[GGA-PBEsol] rhombohedral Mo3PdSe8 (molybdenum palladium selenide) (R-3): formation energy referenced to the Pbca phases of PdSe2 and MoSe2 = -61.55 meV/atom, VRH Poisson's ratio = 0.297, polycrystalline longitudinal elastic wave velocity vl = 5.112 km/s, polycrystalline transverse sound velocity = 2.748 km/s, θD^el = 341.1 K
[BEEF-vdW] monoclinic MoPdSe4 (molybdenum palladium selenide) (P21/c) (remark: doubtful: the cell and its end members may not have kept one structure): formation energy referenced to the Pbca phases of PdSe2 and MoSe2 = -37.69 meV/atom